Calculated properties

| Formula | Symmetry | Theory | Result |
|---|---|---|---|
| trigonal ordered CdSe0.8S0.2 | #156 | r2SCAN+rVV10 | net magnetization 0.00 μB per atom |
| antiperovskite Sr3GeO | #62 | r2SCAN+rVV10 | bulk elastic modulus 51 GPa |